Simulation summary

Within SevenNet-l3i5 (machine-learned potential), Pt3O8 (R-3) is found to have an elastic constant C44 of 77.40 GPa, a Poisson's ratio (Hill average) of 0.315, a longitudinal speed of sound in a polycrystal of 5.281 km/s, a transverse speed of sound in a polycrystal of 2.745 km/s and an elastic Debye temperature of 406.1 K.
hexagonal LaZnAs (P63/mmc) was studied in PET-MAD-S 1.6 (machine-learned potential), where its elastic constant C44 equals 38.75 GPa, its Poisson's ratio (Hill average) equals 0.335, its longitudinal speed of sound in a polycrystal equals 3.874 km/s, its transverse speed of sound in a polycrystal equals 1.931 km/s and its elastic Debye temperature equals 228.0 K.
Within PET-MAD-S 1.6+D3(BJ) (machine-learned potential), TiSn2C3 (P63mc) is found to have an elastic constant C44 of 56.26 GPa, a Poisson's ratio (Hill average) of 0.294, a longitudinal speed of sound in a polycrystal of 6.382 km/s, a transverse speed of sound in a polycrystal of 3.449 km/s and an elastic Debye temperature of 465.5 K.
Within DFT (r2SCAN), Mn2GaSi (P4/mmm) (remark: doubtful) is found to have an elastic constant C44 of 75.54 GPa, a Poisson's ratio (Hill average) of 0.278, a longitudinal speed of sound in a polycrystal of 5.887 km/s, a transverse speed of sound in a polycrystal of 3.264 km/s and an elastic Debye temperature of 466.6 K.
trigonal ZnSc2GeO6 (P-3m1) was studied in rVV10, where its elastic constant C44 equals 30.73 GPa and its Poisson's ratio (Hill average) equals 0.401.
rhombohedral Sc6GaN7 (R-3) was studied in PET-OMat-S (machine-learned potential), where its elastic constant C44 equals 119.2 GPa, its Poisson's ratio (Hill average) equals 0.224, its longitudinal speed of sound in a polycrystal equals 8.946 km/s, its transverse speed of sound in a polycrystal equals 5.333 km/s and its elastic Debye temperature equals 782.5 K.
Within PET-OMAD-S+D3(BJ) (machine-learned potential), trigonal Ti2Sn3S7Se3 (P3m1) is found to have an elastic constant C44 of 18.10 GPa and a Poisson's ratio (Hill average) of 0.243.
tetragonal TiPtAu (I4mm) was studied in MACE-MPA-0 (machine-learned potential), where its elastic constant C44 equals 76.37 GPa and its Poisson's ratio (Hill average) equals 0.344.
tetragonal TaRh (P4/nmm) was studied in PET-OMat-S (machine-learned potential), where its elastic constant C44 equals 81.34 GPa and its Poisson's ratio (Hill average) equals 0.373.
Within SevenNet-l3i5 (machine-learned potential), hexagonal Cr3SnGe2 (P6/mmm) is found to have an elastic constant C44 of 45.86 GPa, a Poisson's ratio (Hill average) of 0.322, a longitudinal speed of sound in a polycrystal of 5.541 km/s, a transverse speed of sound in a polycrystal of 2.837 km/s and an elastic Debye temperature of 373.7 K.
Within PET-OMat-S (machine-learned potential), rhombohedral YTiN2 (R-3m) is found to have an elastic constant C44 of 149.2 GPa, a Poisson's ratio (Hill average) of 0.222, a longitudinal speed of sound in a polycrystal of 8.058 km/s, a transverse speed of sound in a polycrystal of 4.818 km/s and an elastic Debye temperature of 696.8 K.
Within PET-OMAD-S (machine-learned potential), tetragonal NbPt (P4/mmm) is found to have an elastic constant C44 of 145.8 GPa, a Poisson's ratio (Hill average) of 0.270, a longitudinal speed of sound in a polycrystal of 4.996 km/s, a transverse speed of sound in a polycrystal of 2.804 km/s and an elastic Debye temperature of 370.1 K.